Simulation summary

- low-density a-InGaZnO4 model with ρ = 5.24 g·cm⁻³, Ga atom (bonded to 4 O at 1.81 to 1.85 Å), defect-free, quenched sample 6: r2SCAN with semicore states (remark: such values missed their lab check; a learned potential made the glass) ⁷¹Ga quadrupolar coupling constant C_Q 11.7 MHz